DFT results

compound & system & method & remark & result \\
\hline
SiGe:O (F-43m, [O] = 1.5×10²¹ cm⁻³, 6.25% of the Si sublattice) & ordered alloy, periodic array of neutral dopants, at the undoped r2SCAN lattice, site symmetry mm2, no spin-orbit coupling & r2SCAN meta-GGA & not checked against measurements; the host is distorted throughout the cell; another form is close in energy, and other methods may prefer it; its carriers are neither clearly free nor bound & height of the L valley above the bottom of the conduction band in the pure host 0.421 eV \\
heavily doped AlSb (F-43m) with 3.12% substitution of Al by Mg ([Mg] = 5.4×10²⁰ cm⁻³) & periodic dopant array, charge state q = 0, cell fixed to the undoped r2SCAN+rVV10 lattice, no SOC & TASK on r2SCAN geometries & not checked against measurements & height of the L valley above the bottom of the conduction band in the pure host 0.373 eV; Δ(E$_{L}$ − E$_{c}$) of the L conduction valley on doping 0.008 eV; CBM-referenced Gamma-valley energy of the dopant-free host 0.956 eV; shift of the Γ-point conduction band valley relative to E$_{C}$ after doping -0.003 eV \\